Task: estimate the PBEsol on r²SCAN+rVV10 geometries result for perovskite BaTiO$_{3}$ with 4 K at Ba sites and 4 Ta at Ti sites among 8 formula units (single SQS, fully relaxed, space group Cc, pseudocubic a ≤ b ≤ c) (remark: not checked against measurements).
Answer: ⟨Z*$_{aa}$⟩ of O -3.11 e, mean O BEC along b -3.03 e and average dynamical effective charge of oxygen in the c direction -3.03 e

Q: What does PBEsol on r²SCAN+rVV10 geometries give for anatase TiO$_{2}$:B,H (1 B replacing Ti, 1 interstitial H, 16-formula-unit cell) (energetically preferred among sampled configurations, mechanically free, P1 structure, axes a ≤ b of the anatase parent cell) (remark: not checked against measurements)?
A: The ⟨Z*$_{aa}$⟩ of O is -3.14 e, the mean O BEC along b is -3.07 e, the average dynamical effective charge of oxygen in the c direction is -2.71 e, the ⟨Z*$_{aa}$⟩ of H is 0.99 e, the mean H BEC along b is 1.09 e and the average dynamical effective charge of hydrogen in the c direction is 0.58 e.

Task: estimate the PBEsol on r²SCAN+rVV10 geometries result for perovskite BaTiO3 with 2 Bi for Ba and 2 Sc for Ti in 8 formula units (one quasi-random cell, stress-free, space group Cm, pseudocubic axes a ≤ b ≤ c) (remark: not checked against measurements).
Answer: ⟨Z*$_{aa}$⟩ of O -2.97 e, mean O BEC along b -2.97 e and average dynamical effective charge of oxygen in the c direction -2.63 e

Q: What does PBEsol on r²SCAN+rVV10 geometries give for rock-salt CaO with 4 Mg for Ca in 16 formula units (one quasi-random cell, stress-free, space group Cm, pseudocubic axes a ≤ b ≤ c) (remark: not checked against measurements)?
A: The ⟨Z*$_{aa}$⟩ of O is -2.29 e, the mean O BEC along b is -2.29 e and the average dynamical effective charge of oxygen in the c direction is -2.29 e.

Task: estimate the PBEsol on r²SCAN+rVV10 geometries result for perovskite CaTiO3 with 4 Sr for Ca and 4 Zr for Ti in 8 formula units (one quasi-random cell, stress-free, space group P1, pseudocubic axes a ≤ b ≤ c) (remark: not checked against measurements).
Answer: ⟨Z*$_{aa}$⟩ of O -2.89 e, mean O BEC along b -2.83 e and average dynamical effective charge of oxygen in the c direction -2.73 e

Q: What does PBEsol on r²SCAN+rVV10 geometries give for a BaTiO$_{3}$-based perovskite alloy with 1 Na on the Ba sublattice and 1 Ta on the Ti sublattice per 8 formula units (a single stress-free quasirandom cell with Cm symmetry, pseudocubic lattice constants a ≤ b ≤ c) (remark: not checked against measurements)?
A: The ⟨Z*$_{aa}$⟩ of O is -3.01 e, the mean O BEC along b is -3.01 e and the average dynamical effective charge of oxygen in the c direction is -3.00 e.

Task: estimate the PBEsol on r²SCAN+rVV10 geometries result for a perovskite BaZrO$_{3}$ supercell of 8 formula units with 1 Ba vacancy and 1 O vacancy (lowest-total-energy arrangement found, relaxed lattice and positions, Amm2, c ≥ b ≥ a in pseudocubic axes) (remark: not checked against measurements).
Answer: ⟨Z*$_{aa}$⟩ of O -2.91 e, mean O BEC along b -2.91 e and average dynamical effective charge of oxygen in the c direction -2.78 e

Task: estimate the PBEsol on r²SCAN+rVV10 geometries result for La/Na-substituted BaTiO$_{3}$ in the perovskite structure (1 Ba-site La and 1 Ba-site Na per 8 f.u.) (lowest-energy configuration found, zero stress, space group Cm, pseudocubic axes with a ≤ b ≤ c) (remark: not checked against measurements).
Answer: ⟨Z*$_{aa}$⟩ of O -3.12 e, mean O BEC along b -3.05 e and average dynamical effective charge of oxygen in the c direction -3.05 e

Q: What does PBEsol on r²SCAN+rVV10 geometries give for rutile TiO$_{2}$–HfO$_{2}$ with (100) superlattice ordering (m = 7 and n = 1 cation layers, stress σ = 0, SG P2/m, parent rutile basis) (remark: not checked against measurements; the rutile cell can't hold a distortion that may lower it)?
A: The ⟨Z*$_{aa}$⟩ of O is -3.10 e, the mean O BEC along b is -3.12 e and the average dynamical effective charge of oxygen in the c direction is -3.72 e.